{"compound": "hexagonal YAlO3", "space_group": "P63/mmc", "method": "GGA-PBE", "shear modulus (Hill average) [GPa]": 83.76, "Young's modulus (Hill average) [GPa]": 216.1, "energy relative to the R-3c structure [meV/atom]": 46.60}